Ga3AlP3As (Cm); HSE06@PBE; calculated band gap 2.1 eV
Al2PSb (R3m); r²SCAN; calculated band gap 0.8 eV
InGaPSb (Pmm2), -1.6% biaxial strain in the (010) plane; GGA-PBEsol; calculated band gap 0.0 eV
GaInSSe (R3m), -3% axial strain in the [11-20] direction; HSE06@PBE; calculated band gap 1.8 eV
SrZnSi3 (I4mm); WC; calculated band gap 0.0 eV
Sc4O3S3 (P2/m), at 12 GPa; HSE06; calculated band gap 0.7 eV
Ga2CdS4 (Fd-3m), -2.4% axial strain in the [001] direction; HSE06@PBE; calculated band gap 2.3 eV; vs lab value: unstrained Ga2CdS4 (I-4): band gap = 3.44 eV (single crystal, photoelectric measurements)
Ti3SnPb2O9 (P4/mmm), at 2 GPa; r²SCAN; calculated band gap 1.6 eV